First-principles data

1. TaNiB (001) [Cmcm], thickness t = 9.1 Å: GGA-PBEsol surface energy per unit area 3.46 J/m2